Computed values

Calculations on a neutral vacancy on the nitrogen sublattice (V_{N}) in EuInN [Cmcm] with DFT-r2SCAN yield a vacancy-induced Δμ_tot of 1 μ_B.
Calculations on a neutral vacancy on the silver sublattice (V_{Ag}) in AgScSeS [R3m] with r²SCAN+rVV10 yield a vacancy-induced Δμ_tot of 0.00 μ_B.